underdense amorphous InGaZnO4 of density 5.53 g/cm³, O vacancy holding one H (charge 0; as H on metal; the missing O was bonded to 4 In; nearest metals In at 2.2 Å, In at 2.3 Å, In at 2.6 Å, In at 2.7 Å and Ga at 3.6 Å) | HSE06 (remark: not checked against measurements; a learned potential made the glass) | relative energy E_rel (zero at the mean of the two neighboring charge states, positive for a never-stable form) 0.65 eV
amorphous In-Zn oxide (In:Zn = 1:5), interstitial H (charge 0; as H on metal; nearest metals Zn at 1.7 Å, Zn at 1.8 Å, Zn at 2.1 Å, Zn at 3.0 Å and Zn at 3.1 Å) | HSE06 (remark: not checked against measurements; a learned potential made the glass; the structure isn't a minimum in HSE06) | ½[ε(q+1/q) − ε(q/q−1)], positive if this form is never stable, counting only the hydride at -1 2.25 eV
amorphous Ga-Zn oxide (Ga:Zn = 1:5), O vacancy holding one H (charge 0; as H on metal; the missing O was bonded to 4 Zn; nearest metals Zn at 1.8 Å, Zn at 1.9 Å, Zn at 2.1 Å, Zn at 2.4 Å and Zn at 3.6 Å) | HSE06 (remark: not checked against measurements; a learned potential made the glass) | relative energy E_rel (zero at the mean of the two neighboring charge states, positive for a never-stable form) 0.52 eV